| formula | space group | method | remark | alloy formation enthalpy from the R-3m parent compounds LaCuO2 and YCuO2 [meV per atom] |
|---|---|---|---|---|
| monoclinic Cu3 La1 O6 Y2 | C2/m, no. 12 | HSE06 | doubtful: it includes the strain energy of another functional's geometry | 9.669 |